beta-Si3N4, Hf_Si-Ge_Si, charge -2, atom: Hf with 6 N at 1.92 to 2.71 Å, part of the defect / r2SCAN ΔSCF (remark: such values missed their lab check, which had only other elements; the frozen core may make Hf's shifts 10 to 20% too large) / core-level Hf 4f binding-energy shift (relative to Hf on Si's site at charge 0) -1.13 eV / initial-state part of the Hf 4f shift (relative to Hf on Si's site at charge 0) -1.00 eV / final-state (screening) part of the Hf 4f shift (relative to Hf on Si's site at charge 0) -0.13 eV
α-quartz SiO2 (P3221), Hf on Si's site next to N on O's site, charge +1, spin 1, about C1 symmetry, nucleus: Hf with 5 O at 1.88 to 2.86 Å and 1 N at 2.33 Å, part of the defect, 2.33 Å from the atom with the most spin / DD-PBE0 on HSE06 geometries (remark: the isotropic part lacks core polarization) / isotropic ¹⁷⁷Hf hyperfine coupling a -22.7 MHz / axial ¹⁷⁷Hf hyperfine coupling b (A∥ = a + 2b) -0.50 MHz
cubic ZnS, P_S, total magnetization (μB): 1 for q = +2, 0 for q = +1 / hybrid DFT (HSE06) (remark: one charge is never the lowest (negative U); such barriers missed their lab check, and real ones can be far lower) / classical capture barrier from the configuration-coordinate curves (hole capture at charge +1) 0.14 eV
HfO2/SiO2/Si0.75Ge0.25(001) (channel strained to Si), Si atom (bonded to 2 O at 1.62 to 1.63 Å and 2 Ge at 2.36 Å; bonded to the added O; 0.4 Å into the Si0.75Ge0.25 from the Si0.75Ge0.25/SiO2 interface at the channel's lower face) at a Si dangling bond (backed by two Ge and one O) with added OH (charge 0; 0.4 Å into the amorphous SiO2 from the Si0.75Ge0.25/SiO2 interface at the channel's lower face) in a stack / hybrid DFT (HSE06) (remark: one small model of the interface; the alloy is an ordered stand-in) / intrinsic-atomic-orbital (IAO) charge of Si (ground state) 1.14 e
gaseous InBr3(PMe3), name: tribromo(trimethylphosphine)indium / binary-encounter-Bethe (BEB) theory on G0W0 levels//ωB97X-D3(BJ) (remark: not checked against measurements) / electron-impact ionization rate coefficient (Maxwellian electrons, kT = 2 eV) 1.1e-15 m³/s / electron-impact ionization rate coefficient (Maxwellian electrons, kT = 3 eV) 8.5e-15 m³/s / electron-impact ionization rate coefficient (Maxwellian electrons, kT = 5 eV) 5e-14 m³/s / electron-impact ionization rate coefficient (Maxwellian electrons, kT = 10 eV) 2.4e-13 m³/s
bare (10-10) surface of AlN, gain peak (mostly the antisymmetric C-H stretch of CH3 bonded to N; the 2nd highest in wavenumber of 4 such) in the infrared difference spectrum (after less before, reacting groups only, field normal to the surface, 20 cm-1 line width) of the step Hf(NMe2)4 → Hf(NMe2)3* + NMe2*, in-plane cell area of 0.9 nm² / r2SCAN+rVV10 (remark: not checked against measurements; the product may have lower forms) / infrared intensity gained (per cell, as that of one line of the same height) 34 km/mol
GaN (P63mc, no. 186), substitutional Ti on the Ga site at a perfect basal ⟨a⟩ screw dislocation, Burgers vector 1/3⟨11-20⟩, line along ⟨11-20⟩, core structure: shuffle set, in the middle of a six-membered ring, one defect per 12.7 Å of line / dielectric-dependent r2SCAN hybrid on r2SCAN geometries (remark: the same calculation in r2SCAN missed its lab check in Si) / binding energy to the dislocation (positive if they attract, charge +1) 0.58 eV
interstitial H near the interface of pseudomorphic Ge on Si(001), interface 1, 6.8 Å deep in Si, 2 bonded Si neighbours when charged +1, 1 when charged -1 / hybrid DFT (HSE06) (remark: one site in one model; this method missed its lab check) / effective correlation energy U (charge 0) -0.32 eV